r2SCAN+rVV10 predicts that Lu3SeS2 (No. 164) has a D_calc of 9.27 g/cm^3, an E_compound − E_competing phases of 16 meV/atom, a cohesive energy of the solid of 5.78 eV atom⁻¹ and a total density of states (TDOS) at E_F of 0.44 per eV per atom. r²SCAN gives Fe3CoAl4 (No. 123) (nonmagnetic calculation) a D_calc of 6.07 g/cm^3, a cohesive energy of the solid of 4.33 eV atom⁻¹ and a total density of states (TDOS) at E_F of 1.118 per eV per atom. r²SCAN predicts that Ba2BiGa11O20 (No. 8) has a D_calc of 5.82 g/cm^3, an E_compound − E_competing phases of 7 meV/atom and a cohesive energy of the solid of 4.96 eV atom⁻¹. r2SCAN+rVV10 predicts that MoMn2P12 (No. 15) has a D_calc of 4.44 g/cm^3, an E_compound − E_competing phases of 4 meV/atom and a cohesive energy of the solid of 4.08 eV atom⁻¹. r2SCAN+rVV10 gives Ag3InGa2Se6 (No. 82) a D_calc of 5.71 g/cm^3, an E_compound − E_competing phases of 1 meV/atom and a cohesive energy of the solid of 3.38 eV atom⁻¹. r²SCAN predicts that ScZr3 (Pm-3m) (no spin) has a D_calc of 5.65 g/cm^3, a cohesive energy of the solid of 5.21 eV atom⁻¹ and a total density of states (TDOS) at E_F of 1.511 per eV per atom. r²SCAN predicts that CoZn13 (No. 12) has a D_calc of 7.81 g/cm^3, an E_compound − E_competing phases of -11 meV/atom, a cohesive energy of the solid of 1.75 eV atom⁻¹ and a total density of states (TDOS) at E_F of 0.18 per eV per atom. r²SCAN gives Ac2Ir3Sn5 (No. 72) a D_calc of 11.36 g/cm^3, an E_compound − E_competing phases of 14 meV/atom, a cohesive energy of the solid of 5.12 eV atom⁻¹ and a total density of states (TDOS) at E_F of 0.46 per eV per atom. r²SCAN predicts that Th4Pd15Zn (No. 123) has a D_calc of 12.17 g/cm^3, an E_compound − E_competing phases of 2 meV/atom, a cohesive energy of the solid of 5.18 eV atom⁻¹ and a total density of states (TDOS) at E_F of 0.14 per eV per atom. r2SCAN+rVV10 predicts that K2SiAs2 (No. 72) has a D_calc of 2.94 g/cm^3, an E_compound − E_competing phases of -85 meV/atom and a cohesive energy of the solid of 3.14 eV atom⁻¹. r2SCAN+rVV10 gives Ba2YInSe5 (Cmc21) a D_calc of 5.40 g/cm^3, an E_compound − E_competing phases of -8 meV/atom and a cohesive energy of the solid of 4.70 eV atom⁻¹. r2SCAN+rVV10 predicts that Ge(TeO3)2 (No. 14) has a D_calc of 5.27 g/cm^3, an E_compound − E_competing phases of 7 meV/atom and a cohesive energy of the solid of 4.28 eV atom⁻¹. r²SCAN predicts that PdAuPb (No. 63) has a D_calc of 13.99 g/cm^3, a cohesive energy of the solid of 3.60 eV atom⁻¹ and a total density of states (TDOS) at E_F of 0.32 per eV per atom. r2SCAN+D4 gives Nb3Se2 (No. 139) a D_calc of 7.33 g/cm^3, an E_compound − E_competing phases of 21 meV/atom and a total density of states (TDOS) at E_F of 0.37 per eV per atom. r²SCAN predicts that KHC5O4S2 (P21/c) has a D_calc of 1.89 g/cm^3, an E_compound − E_competing phases of 189 meV/atom and a cohesive energy of the solid of 5.22 eV atom⁻¹. r²SCAN predicts that Ti5Bi4 (No. 87) has a D_calc of 8.28 g/cm^3, an E_compound − E_competing phases of -22 meV/atom, a cohesive energy of the solid of 3.88 eV atom⁻¹ and a total density of states (TDOS) at E_F of 0.54 per eV per atom.